monoclinic ZrO2 (P21/c), Al on Zr's site next to a vacancy of O, charge 0, spin 1/2, on the O site with 3 Zr at a mean 2.09 Å, about C1 symmetry, nucleus: Zr with 6 O at 2.04 to 2.29 Å, 3.45 Å from the atom with the most spin
functional: HSE
remark: not checked against measurements
⁹¹Zr nuclear quadrupole coupling constant (NQCC): -51.4 MHz
ηQ: 0.65